First-principles data

Calculations on the (010) surface plane of orthorhombic CoNiGe$_{2}$ [Pmc2$_{1}$] (17.8 Å slab) with DFT-PBEsol yield a N(E) within ~0.2 eV of E$_{F}$ of 0.399 states/eV per atom.